Computed values

gas-phase Pt(CH3)2(CO)2 + OH → Pt(CH2)(CH3)(CO)2 + H2O abstraction transition state, via the spin-doublet route by ωB97X-D3(BJ) -> imaginary frequency magnitude 257 cm⁻¹, total Hirshfeld charge of the reactant 1 fragment 0.08 e, net spin population (α − β) on the first reactant moiety 0.29
the transition state of the gas-phase abstraction Nb(CH3)3Cl2 + CH3 → Nb(CH3)3Cl + CH3Cl, doublet path by ωB97X-D3(BJ) -> imaginary frequency magnitude 697 cm⁻¹, Nb···C separation in the additional bonding contact between the reactants 3.96 Å, Nb-C MBO (additional reactant–reactant bond) 0.18, total Hirshfeld charge of the reactant 1 fragment -0.07 e, net spin population (α − β) on the first reactant moiety 0.48
the transition state of the gas-phase ligand exchange Ni(acac)2 + Al(CH3)3 → Ni(acac)(CH3) + Al(acac)(CH3)2, triplet path, step 2 of 2; acac: acetylacetonate by ωB97X-D3(BJ) -> imaginary frequency magnitude 142 cm⁻¹, Ni···Al separation in the additional bonding contact between the reactants 2.62 Å, Ni-Al MBO (additional reactant–reactant bond) 0.14, O···Al separation in the additional bonding contact between the reactants 2.09 Å, O-Al MBO (additional reactant–reactant bond) 0.35, total Hirshfeld charge of the reactant 1 fragment 0.22 e
first transition state in the aqueous cleavage of the Zn-O bond of Zn(OH)(H2O)2-OGa(OH)2(H2O) (a cluster model of an oxide of In, Ga, Zn or Sn, such as IGZO or ITO) by HF with H3O⁺, 3 further explicit waters, etchant at 1 mol/L, its parts already together, a path on which the metal first binds the new group; at this point: Zn-F forms by B3LYP-D4/C-PCM -> imaginary frequency magnitude 92 cm⁻¹
the transition state of the gas-phase ligand exchange Rh(Me-amd)(CO)2 + Zn(C2H5)2 → Rh(C2H5)(CO)2 + Zn(Me-amd)(C2H5), singlet path; Me-amd: N,N'-dimethylacetamidinate by ωB97X-D3(BJ) -> imaginary frequency magnitude 107 cm⁻¹, total Hirshfeld charge of the reactant 1 fragment 0.12 e
transition state of the gas-phase ligand exchange Nb((CH3)3CN)(N(CH3)2)3 + BCl3 → Nb((CH3)3CN)(N(CH3)2)2Cl + BCl2N(CH3)2, step 2 of 2 on the singlet surface by ωB97X-D3(BJ) -> imaginary frequency magnitude 60 cm⁻¹, total Hirshfeld charge of the reactant 1 fragment 0.24 e
PtF6 + SiCl4 → PtClF5 + SiCl3F ligand-exchange transition state in the gas phase, step 2 of 2 on the triplet surface by ωB97X-D3(BJ) -> imaginary frequency magnitude 108 cm⁻¹, total Hirshfeld charge of the reactant 1 fragment -0.24 e, net spin population (α − β) on the first reactant moiety 1.06
transition state of the gas-phase protolysis Mo((CH3)3CN)2Cl2 + N2H4 → Mo((CH3)3CN)2(NH2NH)Cl + HCl, step 1 of 2 on the singlet surface by ωB97X-D3(BJ) -> imaginary frequency magnitude 25 cm⁻¹, Cl···H separation in the additional bonding contact between the reactants 2.16 Å, Cl-H MBO (additional reactant–reactant bond) 0.17, total Hirshfeld charge of the reactant 1 fragment -0.32 e
transition state (TS) of Nb(CH3)3Cl2 + SiH3N(CH3)2 → Nb(N(CH3)2)(CH3)3Cl + SiH3Cl, a gas-phase ligand exchange, via the spin-singlet route by ωB97X-D3(BJ) -> imaginary frequency magnitude 115 cm⁻¹, total Hirshfeld charge of the reactant 1 fragment 0.00 e
the transition state of the gas-phase oxidative addition Pt(CH3)2(CO)2 + H2O → PtH(CH3)2(OH)(CO)2, singlet path by ωB97X-D3(BJ) -> imaginary frequency magnitude 1288 cm⁻¹, total Hirshfeld charge of the reactant 1 fragment 0.18 e
the first transition state in the aqueous cleavage of the Ti-N bond of Ti(OH)3-NHTi(OH)3 (a cluster model of the oxidised surface of a nitride of Ti) by H2SO4, 3 further explicit waters, etchant at 1 mol/L, its parts already together, a path on which the metal first binds the new group; at this point: Ti-O forms by B3LYP-D4/C-PCM -> imaginary frequency magnitude 54 cm⁻¹, Ti···O distance for the bond being formed 3.023 Å
WCl6 + PH3 → W(PH2)Cl5 + HCl TS (protolysis, gas phase), via the spin-singlet route by ωB97X-D3(BJ) -> imaginary frequency magnitude 494 cm⁻¹, total Hirshfeld charge of the reactant 1 fragment -0.12 e
transition state for the gas-phase addition reaction WOF4 + H2S → W(OH)(SH)F4, via the spin-singlet route by ωB97X-D3(BJ) -> imaginary frequency magnitude 1359 cm⁻¹, total Hirshfeld charge of the reactant 1 fragment -0.08 e
gas-phase silylation TS for MoOF4 + SiH2Cl2 → MoO(SiHCl2)F3 + HF, via the spin-singlet route by ωB97X-V -> imaginary frequency magnitude 1268 cm⁻¹, Mo···H separation in the additional bonding contact between the reactants 1.96 Å, Mo-H MBO (additional reactant–reactant bond) 0.22, total Hirshfeld charge of the reactant 1 fragment -0.08 e